Computed values

rev-vdW-DF2 run on SiH2I2* → SiHI2* + H*, Co/Si-terminated CoSi(100), 2.6 acac nm⁻² precoverage, 1.56 nm² cell, acac: acetylacetonate (remark: this method missed its lab check on clean surfaces' barriers; it may split as it lands) finished: E_a from the adsorbed reactant = 0.18 eV
transition-state theory with Eckart tunneling on CCSD(T)//ωB97X-D3(BJ) run on gas-phase reaction SiI(CH3)3 + HI → SiI2(CH3)2 + CH4 (remark: the same calculation in ωB97M-V missed its lab check on rates; its basis overbinds saddles with such heavy atoms, so the barrier is probably too low) finished: log10 rate constant (cm3 molecule-1 s-1, 100 °C, high-P limit) = -36.2, log10 rate constant (cm3 molecule-1 s-1, 200 °C, high-P limit) = -31.4, log10 rate constant (cm3 molecule-1 s-1, 300 °C, high-P limit) = -28.3, log10 rate constant (cm3 molecule-1 s-1, 400 °C, high-P limit) = -26.1
binary-encounter-Bethe (BEB) theory on G0W0 levels//ωB97X-D3(BJ) run on gaseous SiF3(NCO), name: trifluoro(isocyanato)silane (remark: not checked against measurements) finished: energy of the electron-impact ionisation cross-section maximum = 106 eV
HSE06 run on aluminum nitride, beryllium at the aluminum position next to germanium at the aluminum position, charge +1, spin 1/2, about C1 symmetry, nucleus: N with 4 Al at 1.89 to 1.90 Å, 2.88 Å from the atom with the most spin finished: p-orbital spin population in the atom's PAW sphere = 0.032 electrons
r²SCAN+rVV10 on r²SCAN geometries run on free monolayer of h-BN, one impact of a neutral 5 eV O atom, incident along the normal, aimed at a point 0.1 Å from the highest B atom, on a line that passes 0.10 Å from B at the top and 1.38 Å from N at the top, slab at 0 K, at the moment of the greatest force on the projectile (remark: not checked against measurements; one trajectory, not a mean) finished: PE vs. resting slab + distant projectile = 3.03 eV
RPBE run on 6-atom palladium cluster on the (111) surface of aluminum, lowest-energy isomer identified, without surface reaction (remark: the same calculation in r2SCAN+rVV10 missed its lab check; a larger cell may hold a lower, longer shape; rests on an intact structure that is metastable against reacting with the surface) finished: cluster binding energy per atom vs. separated adatoms on the surface (positive = bound) = 0.09 eV, detachment energy of one atom to an isolated adatom = 0.14 eV, E_b = (E_slab + n E_atom − E_cluster/slab)/n = 3.80 eV, splitting energy into 4-atom + 2-atom adsorbed clusters = 0.18 eV, splitting energy into 3-atom + 3-atom adsorbed clusters = 0.15 eV
DD-PBE0 on HSE06 geometries run on gallium(III) nitride, iron at the gallium position next to germanium at the gallium position, charge +1, spin 5/2, about Cs symmetry, nucleus: Ga with 4 N at 1.94 to 1.95 Å, 3.18 Å from the atom with the most spin, mean of 2 alike (remark: the sign means little, as η is near 1) finished: ⁶⁹Ga quadrupolar coupling constant C_Q = 3.67 MHz
HISS run on V_Si near the fully strained Si0.5Ge0.5/Si(001) heterointerface, 4.8 Å into the Si from interface 1, at a site bonded to 4 Si, Fermi level at the VBM of Si0.5Ge0.5, against Si (remark: one site in one model; a nearby site is lower; a lower state of another sort isn't counted; not checked against measurements) finished: formation energy of the defect with charge q = +2 = 5.24 eV
PBEsol run on Hf at the Σ17 (410) symmetric tilt grain boundary ([001] tilt axis) in fcc Cu, area per solute atom of 0.79 nm² (remark: only its sign in r2SCAN was checked against measurements) finished: change in Griffith work of interfacial separation per solute atom (Rice-Wang, negative if embrittling), solute kept at the site where cleavage finds it = 1.39 eV
harmonic transition-state theory on optB88-vdW//rev-vdW-DF2 run on reaction Si2H6* → 2 SiH3* on Si-terminated tetragonal WSi2(112) precovered with 9.6 CO per nm², cell cross-section 1.24 nm^2 (remark: the same calculation in rev-vdW-DF2 missed its lab check on clean surfaces' barriers; the surface itself rearranges; the layer rearranges into a lower form than its reference; an adsorbed state may be short-lived; the layer has a lower arrangement that the search missed; the saddle has no imaginary mode on a rigid slab; counts from the reactant's rearranged layer; the top may be too high, as its layer is in a higher form than the reactant's; the search may have missed a lower arrangement of the layer; may include a further rebuilding of the surface; the layer is metastable; DFT didn't follow the whole path) finished: 200 °C forward rate constant, log10(k/s⁻¹) = -6.3, 300 °C forward rate constant, log10(k/s⁻¹) = -3.4, 400 °C forward rate constant, log10(k/s⁻¹) = -1.3
HSE06 run on cubic scandia, tantalum at the scandium position, Wyckoff 24d, CN = 6 (O), d_avg = 2.12 Å finished: highest thermodynamically stable charge state = 2 e
r²SCAN run on F on O's site in amorphous Ga-Zn oxide (Ga:Zn = 2:1), at an O site originally bonded to Ga at 1.83 Å, Ga at 1.84 Å, Zn at 2.02 Å (remark: a learned potential made the glass; not checked against measurements; one site in one model) finished: reaction energy for filling the oxygen vacancy with ½F2 (charge state 0 → +1, Fermi level at the CBM, negative if favorable) = -4.31 eV, reaction energy for filling the oxygen vacancy with ½F2 (charge state +2 → +1, Fermi level at the CBM, negative if favorable) = -5.19 eV
r²SCAN run on alpha-gallium(III) oxide, calcium at the gallium position (remark: this charge state isn't settled) finished: nearest-neighbour Ca–O distance, charge state +3 = 2.11 Å, off-center displacement of Ca (charge state +3) = 0.32 Å
RPBE ΔSCF on r²SCAN+rVV10 geometries run on bare Ta(110), surface Ta atom (bonded to 10 Ta, and to 2 Cl and Si of the adsorbate; 0.2 Å above the adsorbate-free surface's top heavy atom; one of 3 alike) beside reacted Si2Cl6 (split into ClSi (on Ta), 5 × Cl (on Ta) and Si (on Ta)), coverage 0.81 per nm² (remark: its lab check passed, but had no case like this; other products may be lower) finished: Ta 4f7/2 BE (vs. E_F, one-point calibration to experiment) = 22.38 eV, Ta 4f7/2 CLS relative to the substrate component = 0.81 eV
r²SCAN run on amorphous In-Zn-O with In:Zn = 1:3, O atom (bonded to 2 In and 2 Zn; to 1 In and 3 Zn without the defect; 2.99 Å from the defect) at an O vacancy holding two H (charge +2; as one H on metal and a hydroxyl; the missing O was bonded to 4 Zn; nearest metals Zn at 1.9 Å, Zn at 1.9 Å, Zn at 2.1 Å, Zn at 3.2 Å and Zn at 3.4 Å) (remark: not checked against measurements; a learned potential made the glass; without the cell's charged background, about 0.2 eV higher per unit of positive charge; with the core hole its sign may differ) finished: initial-state contribution to the O 1s binding energy shift from the average over O atoms in the defect-free film = 0.13 eV, initial-state O 1s core-level binding energy shift relative to the same atom in the defect-free structure = -0.29 eV
HSE06 ΔSCF on r²SCAN+rVV10 geometries run on hydroxylated monoclinic HfO2(-111), with 2.3 terminal OH and 2.3 bridging OH per nm², N atom (in C4H13N2OZr; bonded to 2 C and Zr, and to Hf of the surface; one of 2 alike) of the adsorbed product of the step O-Zr(NMe2)3* + H2O → O-Zr(NMe2)2(OH)* + HNMe2 (earlier: Zr(NMe2)4 binds at O-H and loses NMe2 as HNMe2), coverage 0.76 per nm² (remark: its lab check passed, but had no case like this; the product may have lower forms) finished: N 1s binding energy (referenced to the vacuum level of the adsorbate-free surface, calibrated to one measured line) = 403.20 eV
RPBE on r²SCAN geometries run on titanium disilicide [Fddd], bismuth at the titanium position (remark: not checked against measurements) finished: solution energy of Bi relative to bulk Bi and bulk Ti = 5.77 eV
r²SCAN run on substitutional K on the Cu site in amorphous Cu50Zr50, site-averaged (remark: not checked against measurements; a learned potential made the glass) finished: energy of substitution with K and Cu chemical potentials taken from the bulk elements = 4.23 eV
HSE06 run on luzonite Ga3AlAs4 [P-43m], Au on Ga's site, an ordered alloy finished: lowest stable net charge = -2 e
r²SCAN+rVV10 run on bare α-Al2O3(0001), ligand transfer O* + TiF4 → O-TiF3* + F*, which hands F to a top Al atom (originally bonded to 3 O), 1.37 nm² cell finished: product-state length of the new F-Al bond = 1.65 Å, product-state length of the new Ti-O bond = 2.00 Å
PBE0-D3(BJ)/SMD//B3LYP-D4 run on the aqueous cleavage of the Ga-O bond of Ga(OH)F(H2O)-OGa(OH)2(H2O) (a cluster model of Ga2O3) by acid hydrolysis with H3O⁺, 3 further explicit waters, etchant at 1 mol/L, hydrolysis (remark: this method missed its lab check; the change with temperature is unreliable; the metal has fewer neighbors than in many solids, so may react far more easily than its film; the metal may hold too few waters; ωB97M-V's barriers on metals are below measured ones; forms with a further bridge, which can be much lower, were left out) finished: log10(k_Eyring/s⁻¹) per bond at 80 °C with 1 mol/L etchant = 5.8, log10(k_Eyring/s⁻¹) per bond at 160 °C with 1 mol/L etchant = 6.5
HSE06 run on diamond-cubic Ge [Fd-3m], N on Ge's site next to Si on Ge's site, in its lowest form at each charge finished: ΔE^f (q = +1, E_F = E_v, hydrostatic, ΔV/V_0 = -1.5%) = -205 meV
r²SCAN with half a core hole run on amorphous In-Ga oxide (In:Ga = 1:5), O atom (neighbours Ga at 1.83 Å (which has 5 O), Ga at 1.89 Å (4 O), Ga at 1.99 Å (6 O)), defect-free, quenched sample 2, 1 eV broadening, energy scale calibrated to ZnO's measured peak (remark: such values missed their lab check; a learned potential made the glass) finished: E_onset (O K-edge, σ = 0.25 Mb) = 532.87 eV, centroid energy of the O K-edge absorption spectrum between 528 and 548 eV = 539.50 eV, O K-edge XAS peak position (1st of 2 peaks) = 534.8 eV, hν at the 2nd of 2 O K-edge absorption maxima = 540.0 eV
PBEsol run on a single Ta adatom at an A step (with a square microfacet) of Rh(111) (remark: the same calculation in r2SCAN+rVV10 missed its lab check on barriers; the adatom is metastable, as it's lower once it enters or rearranges the surface) finished: energy barrier for adatom hops across the upper terrace = 0.414 eV, diffusion barrier for hopping along the lower step edge = 0.702 eV, barrier for adatom descent by rolling over the step edge, from the upper-edge site = 1.324 eV, Ehrlich–Schwoebel barrier for hopping (step-descent saddle energy minus terrace saddle energy) = 1.125 eV, energy barrier for an adatom at the upper step edge to descend by exchange with a step-edge atom = 0.294 eV, ΔE_ES for the exchange mechanism, E_TS(descent) − E_TS(terrace) = 0.094 eV